Calculated properties

We ran the study of doping limits (r²SCAN+rVV10, against HSE06's band edges) on ordered Li$_{2}$Hg$_{0.5}$Cd$_{1.5}$S$_{3}$ in P4$_{2}$cm and found that its p-type pinning level E$_{pin}$ − E$_{VBM}$ is 0.94 eV, its n-type doping limit below the CBM is 0.80 eV and its lower of the two doping limits, each measured into the gap from its band edge is 0.80 eV. We ran GGA-PBEsol on Co$_{21}$Si$_{2}$C$_{6}$ in Fm$\bar{3}$m and found that its bulk modulus B is 303 GPa. We ran r²SCAN on interstitial He in Zn3GaO4 in I-42m (remark: in a cell of 16 atoms) and found that its binding energy E$_{b}$ of one inserted He atom is -1.64 eV and its ΔV on adding one He atom is 1.1 Å^3. We ran r²SCAN on the Hf$_{3}$GeB$_{4}$(0001) surface in P$\bar{6}$m2 and found that its workfunction is 5.15 eV. We ran HSE on AuPaN$_{2}$ in R$\bar{3}$m and found that its calculated smallest direct gap is 2.78 eV and its calculated band gap in the presence of spin-orbit coupling is 2.30 eV. We ran r²SCAN on calcium arsenate in R$\bar{3}$c and found that its shear elastic modulus is 37 GPa and its elastic modulus is 99 GPa. When AcNb$_{2}$Te in P4/mmm (no spin) is calculated with r²SCAN+rVV10, the crystal density is 8.29 g/cc, the crystal binding energy relative to isolated atoms is 5.52 eV atom⁻¹ and the electronic DOS g(E$_{F}$) is 0.743 per eV per atom. When RbTaV2O8 in P2/c is calculated with HSE, the calculated smallest direct gap is 3.93 eV. When SbO(AsO4) in P41212 is calculated with r²SCAN, the heat of formation is -1.37 eV atom⁻¹. We ran r²SCAN+rVV10 on barium aluminate in P6$_{3}$22 and found that its heat of formation is -3.36 eV atom⁻¹. In experiments on BaAl2O4 (hexagonal, P63), the formation enthalpy is -2324.2 kJ/mol (298 K). We ran r²SCAN on TaRu3 in P-6m2 and found that its cell volume per atom is 14.6 Å³ per atom. When the LuReC$_{2}$(10$\bar{1}$1) surface in P6$_{3}$/mmc is calculated with r²SCAN, the workfunction is 2.95 eV.